Calculated properties

r2SCAN+rVV10 predicts that the etch step (*Ge)2GeF2 + HF(g) → (*Ge)GeF3 + *GeH (HF breaking the Ge-Ge back bond; once the site has reacted with 1 F2) on (111) surface of germanium with every outermost atom terminated by a single fluorine atom (lateral cell size: 1.25 nm²) (remark: an adsorbed atom starts beneath the surface; other bonds change too) has a final-state length of the newly formed Ge–F bond of 1.73 Å and a final-state length of the newly formed Ge–H bond of 1.51 Å.
r2SCAN+rVV10 predicts that the etch step (*Ge)2(*SiH)GeH + F2(g) → (*Ge)(*SiH)GeHF + *GeF (F2 breaking the Ge-Ge back bond) on Si0.5Ge0.5(100)-(2×1), with one H on each dimer atom (in-plane supercell area: 1.22 nm2) (remark: one random arrangement of the alloy) has a length of the new Ge-F bond in the product (shorter of two) of 1.76 Å and a length of the new Ge-F bond in the product (longer of two) of 1.79 Å.